DFT results

InGaPSb [P3m1], (11-20) surface, 8.5 Å film; DFT-PBE; γ_surf: 0.16 J m-2
gamma-NaAlO2; DFT-PBEsol; directionally averaged hole effective mass (harmonic mean): 2.422 m0; highest Gamma-point phonon wavenumber of the calculated cell: 861.1 1/cm
beta-HgS(110) surface, 4.2 Å slab; DFT-PBEsol; γ_surf: 0.20 J m-2
tetragonal Rb2CaH4(001) surface [I4/mmm], 21.9 Å slab; DFT-r2SCAN; calculated energy band gap: 3.64 eV
cubic Sn3SiGe4 [P-43m]; PET-OMat-S (machine-learned potential); atomic volume: 27.8 Å³/atom
rhombohedral SbAs(11-20) surface [R3m], 14.2 Å slab; MACE-MPA-0 (machine-learned potential); γ_surf: 0.48 J m-2
orthorhombic Ru2Si(100) surface [Pnma], 10.5 Å slab; DFT-r2SCAN; average DOS within approximately ±0.2 eV of the Fermi level: 0.779 states/eV per atom
tetragonal CsFe2SiAs(100) surface [I4mm], 7.3 Å slab; DFT-PBEsol; mean nearest-neighbour (NN) spacing: 2.545 Å; slab thickness d between the centres of the outermost atoms: 5.800 Å; shortest nearest-neighbor distance: 2.261 Å
WC-type NbN [P-6m2], neutral B interstitial, 36-site supercell; DFT-r2SCAN; average DOS within approximately ±0.4 eV of the Fermi level: 0.191 states/eV per atom
tetragonal Al5P2As3(100) surface [I-4m2], 4.0 Å slab; DFT-HSE06; VBM depth below vacuum: 6.15 eV
hexagonal Ti3Ni3BSi2 [P-62m]; MACE-MPA-0 (machine-learned potential); formation energy from the elements: -0.46 eV per atom
monoclinic ZrNb2CN2 [C2/m], Sc dopant on a Zr site, 1 out of 5; DFT-r2SCAN; substitution energy E_sub: -0.58 eV
beta-Si3N4 [P63/m], (0001) surface, 7.3 Å film; rev-vdW-DF2 (remark: doubtful: it includes the strain energy of another functional's geometry); γ_surf: 3.00 J m-2 [experimental value: Si3N4 (phase not stated): mean surface energy = 1.8 J/m² (powder, clean, not oxidised)]
monoclinic ScTaO4(010) surface [C2/c], 5.4 Å slab; DFT-r2SCAN; electron affinity (EA): 2.51 eV
CsCl-type CoSi [Pm-3m], (110) surface, 7.8 Å film; DFT-PBEsol; γ_surf: 1.14 J m-2
Ge3H, sheet, with Cl for the outermost H; DFT-r2SCAN; VBM depth below vacuum: 6.08 eV